SrAuSn$_2$ [#63] was studied in optB88-vdW, where its electronic density of states near the Fermi level (within about 0.2 eV) equals 0.364 states/eV per atom.
Within OFR2, HfZr$_2$Rh$_3$ [#71] (biaxial ε$_∥$ = -1%, (001) plane) is found to have an electronic density of states near the Fermi level (within about 0.2 eV) of 0.410 states/eV per atom, an elastic strain energy of 3.421 meV/atom and a mean in-plane normal stress in the tension-positive convention of -3.073 GPa.